With AM05, we obtain for the (110) surface of TiPtAu (P4/nmm) (9.5 Å film) a work function of 4.53 eV.
Calculations on NiAuSn4(101) surface (P4/mmm, tetragonal) (3.7 Å film) with HSE06 (remark: doubtful) yield a work function of 4.28 eV.
Calculations on the (010) surface of WIrRh (P21/m) (6.5 Å film) with HSE06 yield a work function of 4.98 eV.
With HSE06, we obtain for the (001) surface of TiCu4 (Pnma) (6.4 Å film) a work function of 4.66 eV.
With PBEsol, we obtain for MoPd2Si3(110) surface (Pmc21, orthorhombic) (9.6 Å film) a work function of 4.75 eV.
With r²SCAN+rVV10, we obtain for Ba2SnGe(010) surface (Amm2, orthorhombic) (7.7 Å film) a work function of 3.26 eV.
With PBEsol, we obtain for YNbSi(001) surface (P4/nmm, tetragonal) (15.4 Å film) a work function of 2.52 eV.
With MVS, we obtain for the (110) surface of B2 ZrCo (Pm-3m) (11.1 Å film) (remark: not the ground state) a work function of 3.91 eV.
Calculations on TiAuAl(110) surface (I4mm, tetragonal) (8.3 Å film) with MGGAC yield a work function of 4.44 eV.
Calculations on CoAl2Si2(010) surface (C2/m, monoclinic) (7.3 Å film) with HISS yield a work function of 4.86 eV.
With MS1, we obtain for NiCu2Zn3(110) surface (P4/mmm, tetragonal) (3.7 Å film) a work function of 4.32 eV.
With r²SCAN+D3(BJ), we obtain for HfZr2CN2(110) surface (I4/mmm, tetragonal) (4.6 Å film) a work function of 2.49 eV.
With HSE06, we obtain for the (100) surface of PtIn5 (I4/mcm) (10.5 Å film) a work function of 4.01 eV.
Calculations on a (110) film of Pd2InAl (about 9 Å thick, with Ga for the outermost Al) with r²SCAN yield a work function of 4.60 eV.
With r²SCAN, we obtain for Pd5Ag3(110) surface (Fmmm, orthorhombic) (6.8 Å film) a work function of 4.94 eV.
Calculations on TiRh3(10-11) surface (P63/mmc, hexagonal) (9.5 Å film) with TASK yield a work function of 3.87 eV.
With vdW-DF, we obtain for the (100) surface of Zr2Ni2Sn (P42/mnm) (3.5 Å film) a work function of 3.31 eV.
Calculations on GeSi5C2(11-20) surface (P3m1, trigonal) (5.0 Å film) with HSE06 (remark: doubtful: this k-mesh is coarse for a metal) yield a work function of 5.32 eV.
With HSE06, we obtain for Y2FeNiGe4(010) surface (Amm2, orthorhombic) (4.1 Å film) (remark: doubtful: the cells may differ in a second way, such as a distortion that only some of them made, so their differences needn't come from the stated change) a work function of 3.59 eV.
With PBEsol, we obtain for a (101) film of TaIr (about 11 Å thick ({210} on the underlying cubic axes), with Pd for the outermost Ir) a work function of 4.65 eV.
Calculations on IrCo2Al4(0001) surface (R-3m, rhombohedral) (6.5 Å film) with HSE12s yield a work function of 4.37 eV.
With PBEsol, we obtain for the (110) surface of Au4Ag5 (I4/mmm) (12.2 Å film) a work function of 4.81 eV.
Calculations on Ca2Pd6Sb3(10-10) surface (P-62m, hexagonal) (6.6 Å film) with optB88-vdW yield a work function of 3.85 eV.
Calculations on a (100) film of Sr6MgAg (about 9 Å thick ({110} on the underlying tetragonal axes), with Cd for the outermost Mg) with HSE06 yield a work function of 2.60 eV.
With rev-vdW-DF2, we obtain for the (001) surface of Ta5Ru6Cu (Immm) (13.1 Å film) a work function of 5.10 eV.
Calculations on a sheet of TaWS2Se2 (Cm) (3 layers) with r²SCAN+D3(BJ) (remark: doubtful) yield a work function of 5.90 eV.
Calculations on the (0001) surface of ScAl2Si2 (P-3m1) (12.3 Å film) with MS2 yield a work function of 4.04 eV.
Calculations on the (100) surface of CoNbGe2 (P4/nmm) (12.9 Å film) with r²SCAN+rVV10 yield a work function of 4.57 eV.
Calculations on V5Ir(100) surface (Cmmm, orthorhombic) (6.4 Å film) with r²SCAN yield a work function of 4.89 eV.
Calculations on TiAgAl2(110) surface (P4mm, tetragonal) (8.4 Å film) with r²SCAN yield a work function of 4.10 eV.
With r²SCAN, we obtain for Pd2Au3CuSn6(10-10) surface (P-3m1, trigonal) (10.9 Å film) a work function of 4.38 eV.
Calculations on FeCo3Ni3(11-20) surface (R3m, rhombohedral) (3.7 Å film) with r²SCAN yield a work function of 4.18 eV.